DFT results

r²SCAN run on WRu2 (Cmcm), neutral W vacancy finished: vacancy-induced Δμ_tot = 0.00 Bohr magnetons
r²SCAN run on tetragonal ErFe2Si2 (I4/mmm, #139), neutral iron vacancy (V_Fe) (remark: 4f moments left out) finished: vacancy-induced Δμ_tot = -3.04 Bohr magnetons
r2SCAN+U run on orthorhombic BiFeO3, neutral oxygen vacancy (V_O) finished: vacancy-induced Δμ_tot = 0.00 Bohr magnetons
r²SCAN run on monoclinic ZrMoO4 (P2/c, #13), neutral oxygen vacancy (V_O) finished: vacancy-induced Δμ_tot = 0.00 Bohr magnetons
r2SCAN+rVV10 run on AgGe2Te3 (Immm), neutral Te vacancy finished: vacancy-induced Δμ_tot = 0.00 Bohr magnetons
r²SCAN run on tetragonal AgInSnSe4 (I-4, #82), neutral indium vacancy (V_In) finished: vacancy-induced Δμ_tot = 1 Bohr magnetons
r²SCAN run on rutile GeO2, neutral oxygen vacancy (V_O) finished: vacancy-induced Δμ_tot = 0.00 Bohr magnetons
r²SCAN run on KAlSi3O8 (P-1), neutral O vacancy finished: vacancy-induced Δμ_tot = 0.00 Bohr magnetons
r²SCAN run on tetragonal Ba3Nb2O7 (I4/mmm, #139), neutral oxygen vacancy (V_O) finished: vacancy-induced Δμ_tot = 0.24 Bohr magnetons
r2SCAN+U run on pyroxene CaNiGe2O6, neutral nickel vacancy (V_Ni) finished: vacancy-induced Δμ_tot = 4 Bohr magnetons
r²SCAN run on orthorhombic La7Tl3N2 (Cmmm, #65), neutral nitrogen vacancy (V_N) finished: vacancy-induced Δμ_tot = 0.00 Bohr magnetons
r²SCAN run on L12 CuAu3, neutral copper vacancy (V_Cu) finished: vacancy-induced Δμ_tot = 0.00 Bohr magnetons
r²SCAN run on rhombohedral NaTaN2 (R-3m, #166), neutral nitrogen vacancy (V_N) finished: vacancy-induced Δμ_tot = 0.00 Bohr magnetons
r2SCAN+U run on MgV4O10 (P-1), neutral V vacancy finished: vacancy-induced Δμ_tot = -5 Bohr magnetons
r²SCAN run on tetragonal HfNi2Rh (P4/mmm, #123), neutral nickel vacancy (V_Ni) finished: vacancy-induced Δμ_tot = -0.60 Bohr magnetons
r²SCAN run on Nd2Hf2O7 pyrochlore, neutral oxygen vacancy (V_O) (remark: 4f moments left out) finished: vacancy-induced Δμ_tot = 0.00 Bohr magnetons